DFT results

crystal  space group  theory  remark  ratio of bulk to shear moduli (K/G)  longitudinal speed of sound [km s⁻¹]  S-wave velocity VS [km s⁻¹]  average sound speed v_avg [km s⁻¹]  Debye characteristic temperature [K]  minimum lattice thermal conductivity [W/(m K)]
Hf₂PtAu₃  P4mm  DFT (r2SCAN)  metallic, and in good metals electrons carry most of the heat  2.59  3.97  2.01  2.25  255  0.65
YZrIn₆  P4/mmm  DFT (r2SCAN)  metallic, and in good metals electrons carry most of the heat  2.80  3.66  1.80  2.02  210  0.49
La₂Ga₂Te  R-3m  r2SCAN+rVV10  metallic, and in good metals electrons carry most of the heat  1.43  4.36  2.63  2.90  286  0.58
Hf₂Zr₃TiN₆  C2/m  DFT (r2SCAN)  metallic, and in good metals electrons carry most of the heat  1.66  7.27  4.20  4.66  615  1.7
VNi6Sb  P4/mmm  DFT (r2SCAN)  metallic, and in good metals electrons carry most of the heat  2.47  5.84  2.99  3.35  439  1.3
Sc₂AuSi₃  Fmmm  DFT (r2SCAN)  metallic, and in good metals electrons carry most of the heat  2.04  5.69  3.10  3.46  395  0.97
Fe7Pt  Im-3m  DFT (r2SCAN)  metallic, and in good metals electrons carry most of the heat  2.36  5.58  2.90  3.25  418  1.2
FePd₆Au  P4/mmm  DFT (r2SCAN)  metallic, and in good metals electrons carry most of the heat  3.23  4.54  2.13  2.39  289  0.81